First-principles data

- Cs2Se3 in Cmc21, No. 36, wavelength: 670, thickness: 2000, diameter: 20, bias: 3, gap: HSE06, bands: semilocal, shift: 0.5: a photodiode's simulation (drift-diffusion from r²SCAN+rVV10 and HSE06, with an input set by hand) (remark: with an input set by hand) QE at 670 nm 0.00 %, bandwidth-efficiency product 0.00 GHz